| Formula | System | Method | Remark | Energy of the initial state relative to the neutral passivated site alone and a free H atom [eV] | Energy of the final state relative to the neutral passivated site alone and a free H atom [eV] |
|---|---|---|---|---|---|
| an As dangling bond (backed by two Ga and one Al) near the interface of Al2O3 on As-terminated GaAs(001) | 1.0 Å into the GaAs from interface 2, the lower As-terminated (001) face of GaAs against Al2O3, total charge 0, reaction: among the atoms of As• + HF, a step that breaks As-H and Al-F and forms As-H and Al-F | HISS | one path at one site in one model; the dangling bond's spin starts on another atom; an end point may not be fully relaxed; not checked against measurements | -3.11 | -1.94 |